DFT results

near-interfacial V_O in an amorphous SiO2/InGaZnO4 bilayer, both layers amorphous, 1.5 Å into the amorphous SiO2 from interface 2, at a site bonded to 2 Si, Fermi level at the VBM of amorphous InGaZnO4, against O2 molecules
functional: r²SCAN
remark: one site in one model; includes a wider rearrangement of the stack; the carrier is trapped on other atoms nearby; a lower state of another sort isn't counted; not converged with the cell's size; not checked against measurements
formation energy of the 0 charge state: 4.89 eV

amorphous In-Ga-Zn-O (In:Ga:Zn = 5:1:3), Zn atom (bonded to 4 O; 3.57 Å from the defect) at interstitial H (charge -1; as H on metal; nearest metals In at 1.8 Å, In at 2.3 Å, In at 2.4 Å, Zn at 2.7 Å and In at 3.4 Å)
functional: r²SCAN
remark: not checked against measurements; a learned potential made the glass; usually not the lowest form at this charge; includes a lasting rearrangement of the glass; without the cell's charged background, about 0.2 eV higher per unit of positive charge; with the core hole its sign may differ
initial-state Zn 1s binding energy relative to the average for zinc in the defect-free film: -0.14 eV
ΔEB(Zn 1s, initial state) with respect to the same site in the defect-free cell: -0.03 eV

α-cristobalite SiO2(101) with 4.9 single Si-OH groups per nm², reaction O-H* + GaEt3 → O-GaEt2* + C2H6 (first ligand exchange), 1.63 nm² cell
functional: transition-state theory on r²SCAN+rVV10
remark: this method missed its lab check on barriers
log10 of the surface reaction rate constant in s⁻¹, starting from the adsorbed state, at 100 °C: 4.4
log10 of the surface reaction rate constant in s⁻¹, starting from the adsorbed state, at 200 °C: 6.2
log10 of the surface reaction rate constant in s⁻¹, starting from the adsorbed state, at 300 °C: 7.4
log10 of the surface reaction rate constant in s⁻¹, starting from the adsorbed state, at 400 °C: 8.2

zinc-blende GaAs [F-43m], interstitial Mg, charge +2, no free-carrier scattering, 1e20 defects/cm³
functional: PBEsol (partly with r²SCAN force constants) + T-matrix and Boltzmann transport
remark: the same calculation in r2SCAN missed its lab check on dopants that give free carriers; the defect's scattering is probably a little low
200 K lattice thermal conductivity: 38.7 W m-1 K-1
400 K lattice thermal conductivity: 19.9 W m-1 K-1
600 K lattice thermal conductivity: 13.3 W m-1 K-1